[AMSET (on r2SCAN's bands)] GeP2S6 (R3), light: sun, lifetime: 1, gap: G0W0, bands: semilocal: electron mobility in the cell = 59.8 cm2/V·s, hole mobility μp in the solar cell = 7.0 cm2/V·s
[AMSET (on r2SCAN's bands)] Ba3In2O6 (I4/mmm): electron mobility in the cell = 37.0 cm2/V·s, hole mobility μp in the solar cell = 9.0 cm2/V·s
[AMSET (on r2SCAN's bands)] TeSe (P1): electron mobility in the cell = 588.3 cm2/V·s, hole mobility μp in the solar cell = 195.2 cm2/V·s
[AMSET (on r2SCAN's bands)] ordered Ge0.25Si0.75 (P-4m2): electron mobility in the cell = 9146.5 cm2/V·s, hole mobility μp in the solar cell = 2876.4 cm2/V·s
[AMSET (on r2SCAN's bands)] SnLi2S3 (C2/c), light: 520, lifetime: 1, gap: HSE06, bands: semilocal, shift: -0.03 (remark: with an input set by hand): electron mobility in the cell = 16.0 cm2/V·s, hole mobility μp in the solar cell = 14.4 cm2/V·s
[AMSET (on r2SCAN's bands)] ordered ZnSe0.2S0.8 (P3m1), light: 450, lifetime: 1, gap: G0W0, bands: semilocal: electron mobility in the cell = 307.6 cm2/V·s, hole mobility μp in the solar cell = 48.8 cm2/V·s
[AMSET (on r2SCAN's bands)] GaAsSe (Pnma), light: 638, lifetime: 1, gap: G0W0, bands: semilocal: electron mobility in the cell = 287.9 cm2/V·s, hole mobility μp in the solar cell = 70.3 cm2/V·s
[AMSET (on r2SCAN's bands)] Sn4TiO10 (P-1): electron mobility in the cell = 9.7 cm2/V·s, hole mobility μp in the solar cell = 15.7 cm2/V·s
[AMSET (on r2SCAN's bands)] Si2BP (I-42d): electron mobility in the cell = 1280.2 cm2/V·s, hole mobility μp in the solar cell = 1345.9 cm2/V·s
[AMSET (on r2SCAN's bands)] 15R-ZnS (R3m): electron mobility in the cell = 294.3 cm2/V·s, hole mobility μp in the solar cell = 26.1 cm2/V·s
[AMSET (on r2SCAN's bands)] MgGeAsP (I2_12_12_1), light: 520, lifetime: 1, gap: G0W0, bands: semilocal: electron mobility in the cell = 282.4 cm2/V·s, hole mobility μp in the solar cell = 299.5 cm2/V·s
[AMSET (on r2SCAN's bands)] YZnPO (R-3m): electron mobility in the cell = 36.8 cm2/V·s, hole mobility μp in the solar cell = 56.9 cm2/V·s
[AMSET (on r2SCAN+U's bands)] ilmenite-type TiZnO3: electron mobility in the cell = 6.9 cm2/V·s, hole mobility μp in the solar cell = 14.9 cm2/V·s
[AMSET (on r2SCAN's bands)] Y2Ba3O6 (I4/mmm): electron mobility in the cell = 4.4 cm2/V·s, hole mobility μp in the solar cell = 3.2 cm2/V·s
[AMSET (on r2SCAN's bands)] PbP2S6 (R3): electron mobility in the cell = 18.4 cm2/V·s, hole mobility μp in the solar cell = 15.9 cm2/V·s
[AMSET (on r2SCAN's bands)] AlGaTeS2 (Cmc2_1): electron mobility in the cell = 98.3 cm2/V·s, hole mobility μp in the solar cell = 59.3 cm2/V·s